DFT results

monoclinic HfO2, barium on the hafnium site adjacent to a fluorine interstitial, charge 0, spin 1/2, about C1 symmetry, nucleus: Hf with 7 O at 2.05 to 2.19 Å, 2.08 Å from the atom with the most spin; r2SCAN on HSE06 geometries (remark: a lower, rearranged state exists; the isotropic part lacks core polarization); isotropic hyperfine coupling constant of ¹⁷⁷Hf -24.0 MHz; ¹⁷⁷Hf anisotropic hyperfine parameter b (A∥ = a + 2b) 0.53 MHz